Simulation summary

compound; symmetry; system; theory; total magnetic moment in charge state +1 [Bohr magnetons]; total magnetic moment in charge state 0 [Bohr magnetons]; total magnetic moment in charge state -1 [Bohr magnetons]
carbon; Fd-3m, cubic; substitutional S adjacent to interstitial H; HSE06 hybrid DFT; 0; 1; 0